N2 adsorbed at the hydroxylated (111) facet of bixbyite-structured Y2O3 bearing 3.1 bridging OH groups per nm², non-dissociative adsorption, θ = 0.52 nm⁻² | HSE06-D3//r2SCAN+rVV10 (remark: not checked against measurements) | adsorption energy (negative if bound) -0.27 eV
polar Pca2₁ phase of ZrO2 with 6.25 cat.% La and 6.25 cat.% Nb, single-domain (001) epitaxial film at +2% in-plane biaxial strain, single Zr28La2Nb2O64 SQS, 1 ∥ long axis, 3 ∥ polarization defined relative to the fluorite phase | LDA (remark: not checked against measurements) | e33 -2.57 C m⁻² | e31 -2.68 C m⁻² | e32 -2.07 C m⁻² | e15 -0.49 C m⁻² | e24 0.67 C m⁻²
SiFN(CH3)2/MoSi2(10-11) (hexagonal phase, Si termination) | rev-vdW-DF2 | d_min(N–Si), adsorbate N to surface Si 1.95 Å | d_min(Si–Mo), adsorbate Si to surface Mo 2.59 Å | nearest-neighbor distance from adsorbate Si to surface Si 2.62 Å | C–N bond distance in the adsorbate 1.49 Å | N–Si bond distance in the adsorbate 1.96 Å | Si–F bond distance in the adsorbate 1.64 Å
hydrogen-passivated germanium (110) surface outside the reaction site, reaction SnH4(g) → SnH3* + H* (dissociative adsorption) at two bonded surface atoms (bare Ge and bare Ge), cell cross-section 1.36 nm² parallel to the surface | HSE06-D3(BJ)//r2SCAN+rVV10 with a CCSD(T) cluster correction (remark: not checked against measurements) | E_ads before reaction (negative = bound) -0.51 eV | energy of the product relative to the separated reactants -2.16 eV